At the transition-state theory on rev-vdW-DF2//r2SCAN+rVV10 level, the reaction C8H18O3P* → C8H17* + HO3P* at a full inhibitor layer of octylphosphonic acid (bound by OctPO3H2 → PC8H18O3* + ½ H2; 5.7 per nm²) on pristine Ru(0001) (1.57 nm² cell) (remark: r2SCAN+rVV10 missed its lab check on layers' densities and losses; with estimated vibrations) shows a common logarithm of the forward-reaction rate coefficient in s⁻¹ at 250 °C of -14.2. According to transition-state theory on rev-vdW-DF2//r2SCAN+rVV10, the reaction C4H9S* → C4H9* + S* at a full inhibitor layer of butanethiol (bound by BuSH + OH* → C4H9S* + H2O; 3.8 per nm²) on model Ru native oxide: disordered RuO2 overlayer on Ru(0001), 3.8 OH per nm² (1.57 nm² cell) (remark: r2SCAN+rVV10 missed its lab check on layers' densities and losses; its electronic state is in doubt; one patch of a glass that a learned potential made; with estimated vibrations) has a common logarithm of the forward-reaction rate coefficient in s⁻¹ at 250 °C of 0.9. At the transition-state theory on rev-vdW-DF2//r2SCAN+rVV10 level, the reaction C3H7O* → C3H7* + O* at a full inhibitor layer of isopropanol (bound by iPrOH → C3H7O* + ½ H2; 3.4 per nm²) on pristine Cu(111) (1.48 nm² cell) (remark: r2SCAN+rVV10 missed its lab check on layers' densities and losses; with estimated vibrations) shows a common logarithm of the forward-reaction rate coefficient in s⁻¹ at 250 °C of -2.6. At the transition-state theory on rev-vdW-DF2//r2SCAN+rVV10 level, the reaction C2H5S2* → C2H4S + S* + H* at a full inhibitor layer of 1,2-ethanedithiol (bound by ethanedithiol → C2H5S2* + ½ H2; 3.4 per nm²) on clean (100)-oriented TiN surface (1.78 nm² cell) (remark: r2SCAN+rVV10 missed its lab check on layers' densities and losses; with estimated vibrations) shows a common logarithm of the forward-reaction rate coefficient in s⁻¹ at 250 °C of -6.6.